Calculated properties

With DFT (r2SCAN), we obtain for Na2PaS3 in C2/m a conduction-band effective mass of 8.70 mₑ.

With r2SCAN+rVV10, we obtain for monoclinic CsCu$_{2}$Lu$_{3}$Te$_{6}$ in C2/m a V$_{zz}$(Cs) of 6.76 ×10²¹ V/m², an EFG asymmetry parameter η at the Cs site of 0.73, an abs(C$_{Q}$) for Cs of 0.561 MHz, a highest NQR transition frequency for Cs of 0.113 MHz, a V$_{zz}$(Cu) of 1.19 ×10²¹ V/m² and an EFG asymmetry parameter η at the Cu site of 0.69.

With hybrid DFT (HSE06), we obtain for orthorhombic Cu$_{2}$GeS$_{2}$Se in Imm2 a calculated energy gap of 0.69 eV.

With DFT (r2SCAN), we obtain for monoclinic P$_{3}$Rh$_{3}$Sr in C2/m a real permittivity ε′ at 633 nm of 0.19 and an imaginary part of the dielectric function at 633 nm of 17.